With DFT-PBEsol, we obtain for Mo3N2 (R-3m) a net magnetic moment μ of 0.0 Bohr magnetons per atom.